{"formula": "WTa5As6", "sg": "Amm2", "xc": "MS-B86bl", "density of states within about 0.4 eV of the Fermi level [states/eV per atom]": 0.486}
{"formula": "Ba2SO", "sg": "Pnnm", "xc": "HSE06", "calculated band gap [eV]": 3.1}
{"formula": "AuPd2Mn", "sg": "P4/mmm", "case": "neutral Pd vacancy, 32-atom cell", "xc": "PBEsol", "density of states within about 0.4 eV of the Fermi level [states/eV per atom]": 0.475, "spin polarisation near the Fermi level [%]": 15.88, "net spin moment of the cell [μB]": 34.71, "largest spin moment on one atom [μB]": 4.007}
{"formula": "NiScSi3 (100)", "sg": "Cmmm", "case": "7.6 Å film", "xc": "SevenNet-0 (machine-learned potential)", "surface energy [J/m2]": 1.1}